First-principles data

## substitutional hydrogen on an oxygen site, H_O, in amorphous indium gallium zinc oxide (In:Ga:Zn = 1:3:6)
HSE06 (relaxed in HSE06) results
remark: a learned potential made the glass; not checked against measurements; the RPA puts such levels lower in energy; some of its traps are shallow in r2SCAN, and may ionise in a larger cell
standard deviation among sites of the thermodynamic charge transition level (+1/-1): 0.19 eV
standard deviation of the (+1/-1) charge transition level over sites, after any downhill hop in each charge state: 0.17 eV

## non-polar orthorhombic (Pbcn) HfO2 with Ca on 3.12% of the cation sites, compensating vacancies on 1.56% of the O sites and uncompensated vacancies on 1.56% of the O sites, stress-free, one quasi-random Hf31CaO62 cell
r2SCAN+rVV10 results
mean Ca charge state from Bader partitioning, positive for electron loss: 1.58 e
mean Hf charge state from Bader partitioning, positive for electron loss: 2.69 e
mean O charge state from Bader partitioning, positive for electron loss: -1.37 e

## bare (100)-oriented TiN relative to amorphous Si3N4 with surface group densities of 4.3 nm⁻² for NH2 and 4.3 nm⁻² for NH, initial uptake of bis(cyclopentadienyl)ruthenium after the inhibitor trimethoxy(propyl)silane (100 Pa; a layer with a one-molecule gap in each cell wherever it stays), precursor pressure of 10 Pa
transition-state theory on r2SCAN+rVV10 (no better than guessing on published processes) results
remark: this method missed its lab check on sticking probabilities; first steps on ideal surfaces, not a film's selectivity; one patch of a glass that a learned potential made; the limits are for a further step that takes 1 s or no time; the slab has a lower form; this approach missed its lab check on selectivity
lower bound on log₁₀(r_TiN(100)/r_Si3N4) at 250 °C: 11.1
lower bound on log₁₀(r_TiN(100)/r_Si3N4) at 350 °C: 9.5
upper limit of lg(R_TiN(100)/R_Si3N4) at T = 250 °C: 16.0
upper limit of lg(R_TiN(100)/R_Si3N4) at T = 350 °C: 13.6

## 5-layer stack of MoS2 in AbA CaC AbA BaB AbA stacking, bottom-up stacking notation, uppercase anions
HSE06-D3(BJ) on r2SCAN+rVV10 geometries results
remark: not checked against measurements
electrostatic potential of the top vacuum region relative to the bottom one: -1.1 mV
2D electric polarization along the upward surface normal: -0.010 pC/m

## bare cobalt(0001), reaction [C2H5O]* + Hf(NMe2)4 → NMe2* + [C2H5O]Hf(NMe2)3 (Hf(NMe2)4 = tetrakis(dimethylamido)hafnium) at a full inhibitor layer of ethanol (bound by EtOH → C2H5O* + ½ H2; 5.4 per nm²), less one molecule per cell,, 1.47 nm² supercell
rev-vdW-DF2//r2SCAN+rVV10 results
remark: not checked against measurements; the reference layer relaxed to a lower form
energy of the separated products relative to the separated reactants: -0.17 eV

## Sn on Ta's site in amorphous Ru50Ta50, mean over sites
r2SCAN results
remark: a learned potential made the glass
Bader charge of Sn: 0.10 e
Bader volume of Sn: 17.9 Å³
μ(Sn): 0.0 Bohr magnetons
dNN of Sn: 2.71 Å

## structural model 2 of SiO2 on (001)-oriented Si, Si atom (bonded to 1 H at 1.71 Å and 4 Si at 2.33 to 2.51 Å; bonded to the added H; 8.1 Å into the Si from the interface) at interstitial H (charge -1; 9.1 Å into the Si from the interface) in a stack
HSE06 ΔSCF results
remark: atoms' shifts narrowly missed their lab check; one small model of the interface; the frozen core made Si's shifts 12% too large in test molecules
Si 2p core-level shift relative to the same atom in the defect-free structure: -0.46 eV

## monoclinic hafnia (P21/c), lutetium incorporated on the hafnium sublattice (Lu_Hf), net spin moment: 2 μB for charge +1, 1 μB for charge 0
HSE06 results
remark: the same atoms are lower as another defect; the host itself traps this carrier about as well
transition level ε(0/+) measured from the VBM: 0.28 eV
transition level ε(0/+) measured down from the CBM: 5.44 eV

## amorphous Al2O3 with 7.2×10¹⁴ OH/cm², trimethylgallium adsorbed on a full inhibitor layer of aniline (bound by aniline + OH* → C6H6N* + H2O; 4.5 per nm²), surface cell area 1.11 nm², p = 10 Pa
transition-state theory on rev-vdW-DF2//r2SCAN+rVV10 results
remark: not checked against measurements; one patch of a glass that a learned potential made; the slab has a lower form; with estimated vibrations
log10 of the equilibrium fractional coverage by the intact molecule at 250 °C, ignoring reactions: -9.5

## amorphous In-Ga-Zn oxide (In:Ga:Zn = 3:1:1), O atom (neighbours Ga at 1.89 Å (which has 5 O), In at 2.03 Å (4 O), In at 2.17 Å (5 O); 2.61 Å from the defect) at an O vacancy (charge +2; the missing O was bonded to 4 In; nearest metals In at 2.4 Å, Ga at 2.4 Å, In at 2.6 Å, In at 2.7 Å and In at 2.7 Å), 1 eV broadening, energy scale calibrated to ZnO's measured peak
r2SCAN with a full core hole results
remark: such values missed their lab check; a learned potential made the glass; the structure isn't a minimum in HSE06
rising-edge energy at 0.25 Mb in the O K-edge absorption spectrum: 531.51 eV
center of gravity of the O K-edge absorption from 528 to 548 eV: 538.24 eV
O K-edge XANES peak energy (peak 1 of 4): 533.9 eV
photon energy of O K-edge absorption peak 2 of 4: 538.2 eV
oxygen K-edge NEXAFS peak position (3rd peak out of 4): 541.7 eV
O K-edge NEXAFS peak position (4th of 4): 547.2 eV

## a regular In-O bond near the interface of amorphous HfO2 on amorphous In2O3, 1.1 Å into the amorphous In2O3 from interface 2, total charge 0, reaction: In-O + H2 → In-H + H-O
HSE06 results
remark: one path at one site in one model; an end point may not be fully relaxed; not checked against measurements
forward barrier height: 0.23 eV
back-reaction barrier, Eb,rev: 0.72 eV
energy of reaction (final minus initial state): -0.49 eV

## gaseous ZrF3(C2H4), name: (ethylene)trifluorozirconium
ωB97M-V//ωB97X-D3(BJ) results
remark: not checked against measurements
IE_ad: 7.06 eV

## chlorine incorporated in place of oxygen in a low-density amorphous InGaZnO4 network (mass density 5.24 g/cm³), mean across sites, EF at CBM, reservoirs ½Cl2 and ½O2
r2SCAN results
remark: a learned potential made the glass; not checked against measurements
defect formation energy E^f[X^q] for q = +1: 1.24 eV

## a-Si3N4 surface bearing 4.3 NH2 groups and 4.3 NH groups per nm², reaction N-H* + MoCl5 → N-MoCl4* + HCl at a full inhibitor layer of acetic acid (bound by AcOH + NH2* → C2H3O2* + NH3; 4.3 per nm²), 1.16 nm² supercell
r2SCAN+rVV10 results
remark: not checked against measurements; its edge-sharing tetrahedra may be unusually reactive; one patch of a glass that a learned potential made; the slab has a lower form
energy of the separated products relative to the separated reactants: -0.23 eV

## CaCu4In (F-43m)
TASK results
remark: not checked against measurements
ρλ at constant λ: 11.9 ×10⁻¹⁶ Ω m²

## the reactant complex of the gas-phase protolysis WOCl4 + HCOOH → WO(HCOO)Cl3 + HCl, singlet
ωB97X-D3(BJ) results
S_rel (298 K, 1 bar, separated reactants as zero): -155.9 J/(mol K)
Σq_Hirshfeld (atoms of reactant 1): -0.14 e